Relaxed structures from a DFT study of a neutral Ga atom on Si's site in clean Si(001)-2×1, strained by +1.5% in its plane

They can include metastable forms and reference structures, such as a clean host or a free molecule. Learned potentials proposed many of the starting structures, and made any amorphous part.

A slab (GaH32Si223, net moment 1 μB), relaxed in r2SCAN+rVV10 with the first 64 atoms held:
256
Lattice="15.6054 0 0 0 15.6054 0 0 0 32.5" pbc="T T F"
H 1.144 1.951 6
H 2.758 1.951 6
H 5.045 1.951 6
H 6.659 1.951 6
H 8.946 1.951 6
H 10.56 1.951 6
H 12.848 1.951 6
H 14.462 1.951 6
H 1.144 5.852 6
H 2.758 5.852 6
H 5.045 5.852 6
H 6.659 5.852 6
H 8.946 5.852 6
H 10.56 5.852 6
H 12.848 5.852 6
H 14.462 5.852 6
H 1.144 9.753 6
H 2.758 9.753 6
H 5.045 9.753 6
H 6.659 9.753 6
H 8.946 9.753 6
H 10.56 9.753 6
H 12.848 9.753 6
H 14.462 9.753 6
H 1.144 13.655 6
H 2.758 13.655 6
H 5.045 13.655 6
H 6.659 13.655 6
H 8.946 13.655 6
H 10.56 13.655 6
H 12.848 13.655 6
H 14.462 13.655 6
Si 0 1.951 6.955
Si 3.901 1.951 6.955
Si 7.803 1.951 6.955
Si 11.704 1.951 6.955
Si 0 5.852 6.955
Si 3.901 5.852 6.955
Si 7.803 5.852 6.955
Si 11.704 5.852 6.955
Si 0 9.753 6.955
Si 3.901 9.753 6.955
Si 7.803 9.753 6.955
Si 11.704 9.753 6.955
Si 0 13.655 6.955
Si 3.901 13.655 6.955
Si 7.803 13.655 6.955
Si 11.704 13.655 6.955
Si 0 0 8.3
Si 3.901 0 8.3
Si 7.803 0 8.3
Si 11.704 0 8.3
Si 0 3.901 8.3
Si 3.901 3.901 8.3
Si 7.803 3.901 8.3
Si 11.704 3.901 8.3
Si 0 7.803 8.3
Si 3.901 7.803 8.3
Si 7.803 7.803 8.3
Si 11.704 7.803 8.3
Si 0 11.704 8.3
Si 3.901 11.704 8.3
Si 7.803 11.704 8.3
Si 11.704 11.704 8.3
Si 1.951 0 9.64
Si 5.851 0 9.647
Si 9.754 -0.001 9.64
Si 13.655 0 9.647
Si 1.951 3.903 9.64
Si 5.847 3.901 9.642
Si 9.758 3.9 9.634
Si 13.654 3.903 9.647
Si 1.951 7.803 9.64
Si 9.753 7.803 9.645
Si 13.654 7.803 9.647
Si 1.951 11.702 9.64
Si 5.847 11.706 9.641
Si 9.758 11.705 9.635
Si 13.654 11.702 9.647
Si 5.853 7.803 9.652
Si 1.952 1.952 10.98
Si 5.854 1.952 10.992
Si 9.751 1.951 10.979
Si 13.654 1.951 10.993
Si 5.862 5.842 10.991
Si 9.744 5.841 10.977
Si 1.955 5.853 10.984
Si 13.651 5.853 10.996
Si 1.954 9.753 10.984
Si 5.862 9.765 10.99
Si 9.743 9.764 10.978
Si 13.65 9.753 10.996
Si 1.952 13.654 10.98
Si 5.854 13.654 10.992
Si 9.751 13.653 10.979
Si 13.653 13.654 10.993
Si 7.811 1.943 12.334
Si 0.008 1.95 12.329
Si 3.896 1.953 12.33
Si 11.695 1.952 12.33
Si 7.811 5.833 12.322
Si 0.008 5.853 12.329
Si 3.903 5.858 12.33
Si 11.688 5.857 12.329
Si 3.902 9.749 12.33
Si 11.687 9.749 12.33
Si 0.007 9.751 12.329
Si 7.809 9.772 12.322
Si 0.007 13.654 12.329
Si 3.895 13.654 12.33
Si 7.811 13.662 12.334
Si 11.694 13.653 12.329
Si 0.008 -0.001 13.674
Si 3.888 0 13.671
Si 7.811 0 13.672
Si 11.686 0 13.671
Si 0.016 3.902 13.672
Si 3.898 3.906 13.673
Si 7.819 3.896 13.656
Si 11.693 3.905 13.672
Si 0.008 7.802 13.677
Si 3.881 7.803 13.688
Ga 7.816 7.802 13.678
Si 11.694 7.803 13.688
Si 0.015 11.703 13.673
Si 3.897 11.701 13.673
Si 7.819 11.709 13.656
Si 11.692 11.701 13.672
Si 1.949 0 15.041
Si 5.848 0 14.992
Si 9.749 0 15.044
Si 13.646 0 14.989
Si 1.958 3.902 15.04
Si 5.865 3.909 14.988
Si 9.753 3.908 15.041
Si 13.658 3.902 14.988
Si 1.941 7.803 15.035
Si 5.828 7.804 14.999
Si 13.655 7.803 14.984
Si 1.957 11.703 15.04
Si 5.864 11.698 14.988
Si 9.752 11.698 15.041
Si 13.657 11.703 14.988
Si 9.772 7.802 15.054
Si 5.852 1.956 16.318
Si 13.653 1.951 16.321
Si 5.842 5.86 16.325
Si 13.656 5.853 16.321
Si 5.841 9.747 16.325
Si 13.656 9.753 16.321
Si 5.852 13.65 16.319
Si 13.653 13.654 16.321
Si 1.952 1.951 16.395
Si 9.752 1.955 16.394
Si 1.954 5.854 16.394
Si 9.77 5.86 16.4
Si 9.769 9.746 16.4
Si 1.954 9.751 16.394
Si 1.952 13.654 16.395
Si 9.752 13.65 16.395
Si 3.943 1.953 17.703
Si 7.762 1.953 17.702
Si 11.741 1.952 17.705
Si 15.566 1.95 17.698
Si 3.939 5.843 17.707
Si 11.749 5.842 17.708
Si 7.769 5.857 17.694
Si 15.57 5.854 17.696
Si 7.768 9.75 17.694
Si 3.939 9.762 17.707
Si 11.747 9.762 17.709
Si 15.569 9.75 17.696
Si 3.942 13.652 17.703
Si 7.762 13.653 17.703
Si 11.74 13.653 17.705
Si 15.565 13.655 17.699
Si 3.984 0 19.041
Si 7.763 0.001 19.047
Si 11.781 0 19.046
Si 15.575 0 19.043
Si 7.722 3.906 19.041
Si 15.528 3.903 19.035
Si 3.985 7.802 19.038
Si 7.772 7.804 19.048
Si 11.793 7.803 19.039
Si 15.577 7.802 19.045
Si 7.722 11.7 19.043
Si 15.529 11.7 19.034
Si 3.927 3.899 19.052
Si 11.746 3.898 19.056
Si 3.928 11.705 19.053
Si 11.745 11.708 19.057
Si 1.984 -0.001 20.263
Si 9.777 0.004 20.269
Si 1.913 3.899 20.267
Si 9.723 3.912 20.266
Si 1.988 7.802 20.263
Si 9.795 7.805 20.259
Si 1.913 11.706 20.267
Si 9.723 11.698 20.268
Si 5.876 0 20.512
Si 13.684 0 20.503
Si 5.821 3.907 20.505
Si 13.639 3.907 20.503
Si 5.879 7.803 20.505
Si 13.688 7.802 20.507
Si 5.821 11.698 20.506
Si 13.639 11.696 20.503
Si 1.95 1.948 21.578
Si 9.735 1.953 21.581
Si 1.949 5.851 21.578
Si 9.757 5.86 21.579
Si 1.95 9.753 21.577
Si 9.762 9.751 21.582
Si 1.95 13.656 21.577
Si 9.737 13.661 21.58
Si 5.836 1.959 21.896
Si 13.688 1.957 21.885
Si 5.843 5.857 21.9
Si 13.664 5.853 21.901
Si 5.844 9.748 21.901
Si 13.665 9.75 21.902
Si 5.835 13.646 21.897
Si 13.69 13.648 21.883
Si 3.774 1.849 23.121
Si 11.618 1.932 23.081
Si 0.131 2.054 23.126
Si 7.901 2.071 23.108
Si 0.123 5.749 23.122
Si 7.917 5.769 23.11
Si 3.775 5.954 23.12
Si 11.595 5.968 23.119
Si 3.775 9.646 23.122
Si 11.6 9.63 23.126
Si 7.919 9.839 23.112
Si 0.125 9.852 23.122
Si 0.132 13.549 23.125
Si 7.9 13.538 23.11
Si 11.618 13.667 23.076
Si 3.773 13.751 23.121
Si 2.894 3.902 23.847
Si 10.69 3.944 23.848
Si 8.815 7.803 23.847
Si 10.697 11.653 23.849
Si 0.999 -0.001 23.853
Si 8.628 0.001 23.911
Si 0.999 7.8 23.852
Si 2.897 11.698 23.853
Si 10.907 15.601 24.203
Si 0.667 3.902 24.544
Si 8.465 3.918 24.513
Si 3.224 7.799 24.541
Si 0.669 11.699 24.541
Si 8.47 11.69 24.508
Si 3.228 15.603 24.537
Si 11.044 7.797 24.554
